First-principles data

Nb1 Rh1 Zr2 (P4/mmm, No. 123), lattice parameters set to Zr₂NbAu values by DFT-r2SCAN => mean distance to the nearest neighbour 2.941 Å, mean distance from the Rh site to its 14 nearest neighbours 3.133 Å
CsTiO6Br (P312) by DSH => theoretical smallest direct gap 4.664 eV
Al1 Ga2 N4 Sc1 (Amm2, No. 38), +1.5% strain applied along the [100] axis by WC => volume 12.2 Å³ per atom
SrPdP (I41md), -0.5% uniaxial strain along [100] by HSE12 => volume 21.5 Å³ per atom
Pd4 S1 (P4̄2₁c, No. 114), [100] axis strained by +3.6%, remaining dimensions unchanged by mBEEF => density of states within about 0.2 eV of the Fermi level 0.543 states/eV per atom
beta1-Cu₃Al (Fm3̄m, No. 225), +0.75% strain applied along the [111] axis by DFT-HSE06 => volume 12.5 Å³ per atom
HfW2TiO8 (Imm2), on the lattice of HfZr2TiO8 by TASK => density of states within about 0.4 eV of the Fermi level 0.261 states/eV per atom, spin polarisation near the Fermi level 28.32 %, largest spin moment on one atom 1.365 μB
LuScCCl2 (P2/m) by r2SCAN+D3(BJ) => theoretical band gap 1.00 eV
Ti5In3 (Cmmm) by PET-OMat-S (machine-learned potential) => energy of formation -0.12 eV per atom
ordered InSe₀.₅S₀.₅ (P3m1, No. 156) by r2SCAN+D3(BJ) => volume 27.9 Å³ per atom
N3 V2 Zr1 (R32, No. 155), lattice parameters set to ZrNb₂N₃ values by SCAN+rVV10 => net moment 0.17 μB per atom
As2 Au2 Cs3 K1 (Pm, No. 6) by DFT-PBEsol => volume 33.8 Å³ per atom